DFT results

Compound; Case; Functional; Weight of Ti-centered 4s orbitals in the vertical-ionization hole orbital [%]; Weight of Ti-centered 3d orbitals in the vertical-ionization hole orbital [%]; Fraction of the vertically ionized orbital outside the occupied free-atom shells [%]; rms radius of the orbital vacated by ionization without geometry relaxation [Å]
gaseous TiF(NMe2); name: (dimethylamido)fluorotitanium; ωB97M-V//ωB97X-D3(BJ); 46; 46; 5; 1.6